DFT results

HISS gives an O vacancy near the interface of amorphous ZrO2 on amorphous Al2O3 (0.1 Å into the amorphous Al2O3 from interface 1) (remark: one site in one model; a metastable level in HSE06; a nearby site is lower; a lower state of another sort isn't counted; the same calculation in HSE06 missed its lab check) a Fermi level above the amorphous ZrO2 VBM at which charge states 0 and -1 have equal formation energy of 4.99 eV.